Compound, Space group, Theory, Result
MgPd5Si, P4/mmm, r2SCAN meta-GGA, phonon-limited resistivity at 300 K along the most conductive direction (r2SCAN) 6.56 μΩ·cm
Zr2HgN, "P63/mmc, No. 194", r2SCAN meta-GGA, "phonon-limited resistivity at 300 K along the most conductive direction (r2SCAN) 17.75 μΩ·cm; resistivity anisotropy ρ_max/ρ_min (r2SCAN) 1.99; ρph(77 K) from Ziman's formula with r2SCAN 3.01 μΩ·cm; r2SCAN relative temperature coefficient of the electron-phonon resistivity, d(ln ρ)/dT, at 300 K 0.39 % per K; Drude mean free time of electrons at 300 K from the r2SCAN functional 13.1 fs; ħω_p (r²SCAN) 4.19 eV"